First-principles data

amorphous indium gallium zinc oxide with an atomic ratio of In:Ga:Zn = 1:2:1, Zn atom (neighbours O at 1.92, 1.93 and 2.06 Å; H at 1.65 Å; nearest metal Zn at 2.92 Å; 1.65 Å from the defect) at interstitial H (charge -1; as H on metal; nearest metals Zn at 1.6 Å, Ga at 1.8 Å, Ga at 2.6 Å, Ga at 3.2 Å and In at 3.2 Å); LAK on r2SCAN geometries (remark: such values missed their lab check; a learned potential made the glass; usually not the lowest form at this charge; includes a lasting rearrangement of the glass); C_Q(⁶⁷Zn) 28.5 MHz; electric field gradient asymmetry parameter 0.59
InGaZnO4 (IGZO) in P2/m, no. 10, In monovacancy neighboring the H interstitial, with its cations ordered, on the In site with 6 O neighbours at a mean 2.19 Å, net spin 2 μB at charge +2 and 1 μB at charge +1; DD-r2SCAN (remark: the same atoms are lower as another defect; from an extrapolated curve; such values missed their lab check); relaxation energy in charge state +2, from the equilibrium geometry of charge state +1 1.67 eV